Calculated properties

r²SCAN predicts that the recoil ejection of F from the surface of (100) surface of aluminum, initially bare, with 12.6 fluorine atoms added per square nanometer (momentum imparted along the outward normal to the topmost atom, F, held to the surface by 2 F-Al bonds, 1.27 nm² surface cell at 0 K) (remark: this method missed its lab check on differences between elements' cohesive energies) has a frozen-atom removal energy (to take neutral F far away with every atom frozen) of 7.95 eV.

r²SCAN predicts that the recoil ejection of Br from the surface of rearranged form of bare monoclinic HfO2(001), then modified (O replaced by 2 Br: 0.9 per nm²) (kick along the outward normal to the Br atom, which has 1 Br-Hf bond to the surface and is outermost, 1.06 nm² cell at 0 K) (remark: not checked against measurements) has a frozen-atom removal energy (to take neutral Br far away with every atom frozen) of 5.09 eV.